Computed values

monoclinic HfO2, La_{Hf}–Al_{Hf} pair, charge -1, spin 1/2, about C1 symmetry, nucleus: Hf with 7 O at 2.02 to 2.30 Å, 3.59 Å from the atom with the most spin
functional: DFT-HSE06
remark: this charge is never the stable one
spin density integrated over the atom's Voronoi cell: -0.001 electrons
N_d↑ − N_d↓ in the atom's PAW sphere: -0.002 electrons

4H-SiC, Sc_{Si}–Cl_{C} pair, 4H polytype, charge -1, spin 1/2, on the hexagonal site of C and the quasi-cubic site of Si, about C1 symmetry, nucleus: C with 4 Si at 1.88 to 1.89 Å, 4.38 Å from the atom with the most spin
functional: r2SCAN on HSE06 geometries
spin density integrated over the atom's Voronoi cell: 0.015 electrons